First-principles data

Zr₃S₂Se₄, ultrathin sheet, constrained to the Sn₃S₂Se₄ lattice / LDA / valence band maximum below the vacuum level 5.95 eV
molybdenum disulphide, ultrathin sheet, both in-plane lattice constants changed by +1.2% / HSE06@PBE / calculated E_gap 1.95 eV